Calculated properties

Experiment gives unstrained PtS (P42/mmc) an optical gap of 0.8 eV (300 K, direct). At the PBEsol+SOC level, cooperite (platinum(II) sulfide) (ε_biax = -1.5% in the (100) plane) shows a theoretical VBM–CBM gap of 0.38 eV.
At the rSCAN level, BaPd2P2 (I4/mmm) shows a theoretical VBM–CBM gap of 0.00 eV.
At the GLLB-SC level, trigonal In2GaP3 (P3m1) (-2.25% biaxial strain parallel to (0001), zero out-of-plane strain) shows a theoretical VBM–CBM gap of 1.50 eV.
At the HSE06 level, tetragonal Pb4S2SeTe (P4mm) shows a theoretical VBM–CBM gap of 0.77 eV.
At the DD-RSH-CAM level, orthorhombic KRbMg2Ag2Te4 (C222) shows a theoretical VBM–CBM gap of 2.78 eV.
At the r2SCAN+SOC level, rhombohedral La2AsTe (R-3m) (ε_biax = +0.5% in the (11-20) plane) shows a theoretical VBM–CBM gap of 0.00 eV.
At the HSE06 level, tetragonal SrAgO2 (P4/mmm) (uniaxial strain ∥ [001]: +0.8%) shows a theoretical VBM–CBM gap of 0.00 eV.
At the HSE06 level, tetragonal CdZnGe2Sb4 (I-4) shows a theoretical VBM–CBM gap of 0.24 eV.